Computed values

[r²SCAN] amorphous InGaZnO4 with a low mass density of 5.24 g cm⁻³, O atom (bonded to 2 In and 1 Zn; 3.31 Å from the defect) at an O vacancy (charge 0; the missing O was bonded to 1 Ga and 2 Zn; nearest metals Ga at 1.4 Å, Zn at 1.6 Å, Zn at 2.4 Å, Zn at 3.2 Å and In at 3.5 Å) (remark: not checked against measurements; a learned potential made the glass; with the core hole its sign may differ): O 1s XPS binding energy shift (initial-state approximation) referenced to the mean of all O sites in the defect-free film = 0.12 eV, ΔEB(O 1s, initial state) with respect to the same site in the defect-free cell = 0.29 eV